Simulation summary

With rev-vdW-DF2, we obtain for the reaction H2* → 2 H* on Si-terminated CoSi2(111) (remark: this method missed its lab check; the saddle is mainly another motion than the bond's breaking) an E_TS − E_IS, with the adsorbed reactant as initial state of 0.56 eV and a transition-state energy relative to the gas-phase reactant of 0.51 eV. With r2SCAN+rVV10//rev-vdW-DF2, we obtain for the reaction H2* → 2 H* on Al-terminated θ-CuAl2(001) precovered with 9.6 Cl per nm² (1.46 nm² cell) (remark: the same calculation in rev-vdW-DF2 missed its lab check on clean surfaces' barriers; the surface itself rearranges; the layer has a lower arrangement that the search missed; the saddle has no imaginary mode on a rigid slab; may include a further rebuilding of the surface; DFT didn't follow the whole path) an E_TS − E_IS, with the adsorbed reactant as initial state of 1.10 eV and a reverse barrier referenced to the products adsorbed separately of 1.52 eV. With r2SCAN+rVV10//rev-vdW-DF2, we obtain for CH2CH_ad → CH2_ad + CH_ad on NiSi(010) (Ni/Si-term., b < a < c) (remark: the same calculation in rev-vdW-DF2 missed its lab check; the surface itself rearranges; the barrier may be too low, as DFT didn't follow the whole path) an E_TS − E_IS, with the adsorbed reactant as initial state of 1.41 eV. With r2SCAN+rVV10//rev-vdW-DF2, we obtain for Si2Cl6* → SiCl2SiCl3* + Cl* on C49 TiSi2(021) (Si-terminated, a < c < b setting) (remark: the same calculation in rev-vdW-DF2 missed its lab check) an E_TS − E_IS, with the adsorbed reactant as initial state of 0.58 eV and a transition-state energy relative to the gas-phase reactant of 0.09 eV. With RPBE//rev-vdW-DF2, we obtain for the reaction CH2NCHC(CH2)O* → CH2C(O)CHNCH* + H* on Cu(111) an E_TS − E_IS, with the adsorbed reactant as initial state of 1.32 eV. With RPBE//rev-vdW-DF2, we obtain for CH2CH(CH2)O* → CH2CHCH2* + O* on Rh(211) an E_TS − E_IS, with the adsorbed reactant as initial state of 0.51 eV. Calculations on RuO(C2H5)F3* → RuO(C2H4)F3* + H* on Ru(0001) with optB88-vdW//rev-vdW-DF2 (remark: the same calculation in rev-vdW-DF2 missed its lab check) yield an E_TS − E_IS, with the adsorbed reactant as initial state of 0.87 eV. With rev-vdW-DF2, we obtain for the reaction Mo(CH2CHCH)Cp(CO)2* → MoCp(CO)2* + CH2CHCH* on Mo(110) (remark: this method missed its lab check) an E_TS − E_IS, with the adsorbed reactant as initial state of 0.45 eV. Calculations on CH3CH2CHCH* dissociation to CH3CHCHCH* + H* on Si-terminated PtSi(011) (cell axes ordered b < a < c) with optB88-vdW//rev-vdW-DF2 (remark: the same calculation in rev-vdW-DF2 missed its lab check) yield an E_TS − E_IS, with the adsorbed reactant as initial state of 0.78 eV. With r2SCAN+rVV10//rev-vdW-DF2, we obtain for the reaction Al(C2H5)3* → Al(C2H5)2* + C2H5* on Al/Ni-terminated NiAl(110) precovered with 3.0 (Cp) per nm² (surface cell area 1.64 nm²) (remark: the same calculation in rev-vdW-DF2 missed its lab check on clean surfaces' barriers) an E_TS − E_IS, with the adsorbed reactant as initial state of 1.45 eV and a transition-state energy relative to the gas-phase reactant of 0.39 eV. Calculations on dissociation of adsorbed CH3N(CH)CH2 into adsorbed CH3N(C)CH2 and an adsorbed H atom on Ni-terminated δ-Ni2Si(100) (axes b < a < c) with r2SCAN+rVV10//rev-vdW-DF2 (remark: the same calculation in rev-vdW-DF2 missed its lab check) yield an E_TS − E_IS, with the adsorbed reactant as initial state of 0.91 eV. Calculations on BOCH(CH2N(CH3)2)(CH3)* + H* formation from BHOCH(CH2N(CH3)2)(CH3)* on a (111)-oriented Ni surface with optB88-vdW//rev-vdW-DF2 (remark: the same calculation in rev-vdW-DF2 missed its lab check) yield an E_TS − E_IS, with the adsorbed reactant as initial state of 0.13 eV. Calculations on the reaction AlH2(CH3)* → AlH2* + CH3* on Al-terminated γ-TiAl(110) with RPBE//rev-vdW-DF2 yield an E_TS − E_IS, with the adsorbed reactant as initial state of 0.90 eV and a transition-state energy relative to the gas-phase reactant of -0.60 eV. With RPBE//rev-vdW-DF2, we obtain for the reaction SiCl3N(CH3)2* → N(CH3)2* + SiCl3* on Si-terminated TaSi2(10-12) (remark: the reactant is unbound in this method, so this means little) an E_TS − E_IS, with the adsorbed reactant as initial state of 1.64 eV. With r2SCAN+rVV10//rev-vdW-DF2, we obtain for SiHN(C(CH3)(NCH3))(CH3)* → Me-amd* + SiH* on the Ir(111) surface (Me-amd: N,N'-dimethylacetamidinate) (remark: the same calculation in rev-vdW-DF2 missed its lab check) an E_TS − E_IS, with the adsorbed reactant as initial state of 0.26 eV. Calculations on splitting of chemisorbed CNH2 into adsorbed CNH and a hydrogen adatom on Al-terminated Al3Ta(110) with RPBE//rev-vdW-DF2 yield an E_TS − E_IS, with the adsorbed reactant as initial state of 1.25 eV. With rev-vdW-DF2, we obtain for *CH3 → *CH2 + *H on the N/Ti-terminated TiN(100) facet (remark: this method missed its lab check; a much lower path may exist) an E_TS − E_IS, with the adsorbed reactant as initial state of 2.06 eV. Calculations on bond scission in Mo(NH2)F2* to give MoF2* and NH2* on a β-Mo2N(001) slab terminated by Mo and N atoms with optB88-vdW//rev-vdW-DF2 (remark: the same calculation in rev-vdW-DF2 missed its lab check) yield an E_TS − E_IS, with the adsorbed reactant as initial state of 0.73 eV. With r2SCAN+rVV10//rev-vdW-DF2, we obtain for the reaction CH3CCCCH2* → CH3CC* + CH2C* on Al/Rh-terminated RhAl(110) (remark: the same calculation in rev-vdW-DF2 missed its lab check) an E_TS − E_IS, with the adsorbed reactant as initial state of 1.41 eV. With optB88-vdW//rev-vdW-DF2, we obtain for the reaction Ti(N(CH3)2)(Cp)* → Ti(N(CH3)2)* + (Cp)* on Al-terminated Al3Ti(110) (remark: the same calculation in rev-vdW-DF2 missed its lab check; the program warned about an electronic state) an E_TS − E_IS, with the adsorbed reactant as initial state of 2.22 eV. Calculations on the reaction C2H6* → 2 CH3* on Si-terminated ZrSi2(021) (axes c < a < b) with RPBE//rev-vdW-DF2 (remark: the reactant is unbound in this method, so this means little) yield an E_TS − E_IS, with the adsorbed reactant as initial state of 2.35 eV. With RPBE//rev-vdW-DF2, we obtain for the reaction Mo((CH3)3CN)2(N(CH3)2)2* → Mo((CH3)3CN)2(CH3NCH2)(N(CH3)2)* + H* on Si-terminated hexagonal MoSi2(10-11) (remark: further bonds break past the saddle; the reactant is unbound in this method, so this means little) an E_TS − E_IS, with the adsorbed reactant as initial state of 1.32 eV. With rev-vdW-DF2, we obtain for *CH3CO → *CH3C + *O on the Al/Co-terminated CoAl(110) facet (remark: this method missed its lab check) an E_TS − E_IS, with the adsorbed reactant as initial state of 0.46 eV.